Calculated properties

chalcopyrite copper indium disulfide (I-42d), In-site W, 1 in 10
functional: DFT (PBEsol)
total spin moment ms of the cell: 1.074 Bohr magnetons
largest atomic spin magnetic moment: 0.508 Bohr magnetons

MgAl2Nb6C3 (Cm)
functional: HSE03
D(E) averaged from about 0.4 eV below to about 0.4 eV above EF: 0.327 states/eV per atom
excess enthalpy over a mechanical mixture of R3m MgNb2C and R3m AlNb2C: -2.092 meV per atom

BaCaBiBr (R-3m), (10-11) facet, 4.5 Å film
functional: HSE06 hybrid DFT
mean NN distance: 3.135 Å
film thickness measured between the outermost atomic centers: 4.010 Å
shortest interatomic distance: 3.108 Å

MgLa2Pt2Al3 (Cm), (010) facet, 8.7 Å film
functional: r2SCAN meta-GGA
surface formation energy: 1.31 J/m^2